1. triclinic SnSiGeO6 in P1, neutral O-site vacancy (site 5 of 6), 27-atom cell, chemical potentials of the pure elements: PBE+D3(BJ) (remark: doubtful: it includes the strain energy of another functional's geometry) E_f 2.58 eV
2. vacancy-ordered double perovskite rubidium hexachlorotellurate(IV) in Fm-3m, neutral Te-site vacancy, 36-atom cell, chemical potentials of the pure elements: DFT (PBE) E_f 6.58 eV
3. trigonal ordered Cd0.25Zn0.75O in P3m1, neutral O-site vacancy (site 1 of 4), 32-atom cell, chemical potentials of the pure elements: MACE-MPA-0+D3(BJ) (machine-learned potential) E_f 4.45 eV
4. TiS2 in P-3m1, neutral Ti vacancy, 27-atom cell, S-rich: SevenNet-l3i5 (machine-learned potential) (remark: doubtful: it includes the strain energy of another functional's geometry) E_f 3.04 eV
5. B2 GaRu, neutral Ru-site vacancy, 32-atom host supercell, Ru-rich regime: DFT (PBE) E_f 0.61 eV
6. hexagonal SnAlN2H in P-6m2, neutral Al-on-Sn antisite, 30-atom cell, chemical potentials of the pure elements: PET-OMat-S (machine-learned potential) E_f -0.97 eV
7. HfZr2CN2 in P3m1, neutral H interstitial, 24-atom cell, from the pure elements: PET-OMAD-S (machine-learned potential) E_f 1.15 eV
8. tungsten(IV) sulfide, neutral S-site vacancy in a sheet, in-plane biaxial strain ε = +1.2%, 36-atom cell, W-rich limit: DFT (PBE) E_f 1.64 eV
9. monoclinic ordered Ge0.5Si0.5O2 in Pc, neutral O-site vacancy (site 1 of 4), 24-atom cell, chemical potentials of the pure elements: MACE-MPA-0+D3(BJ) (machine-learned potential) E_f 4.38 eV
10. Li2Mg3As2Se in P4/mmm, neutral Mg vacancy (6-fold site), 32-atom cell, from the pure elements: PET-MAD-S 1.6 (machine-learned potential) E_f 2.42 eV
11. monoclinic ordered MoS0.25Se0.75Te in Pm, neutral Se-site vacancy (site 3 of 3), 24-atom cell, chemical potentials of the pure elements: MACE-MPA-0 (machine-learned potential) (remark: doubtful: it includes the strain energy of another functional's geometry) E_f 2.76 eV
12. diamond cubic Si in Fd-3m, neutral H interstitial, 32-atom cell, from the pure elements: PW91 (remark: doubtful: it includes the strain energy of another functional's geometry) E_f 1.62 eV